Ga3BNAs3 (Cm), (010) surface, 9.1 Å film by DFT-PBEsol → specific surface energy 0.31 J m-2